[PET-OMAD-S (machine-learned potential)] O3PbSn in R-3c, No. 167, P = 6 GPa: enthalpy relative to the Fd-3m phase = -143.9 meV/atom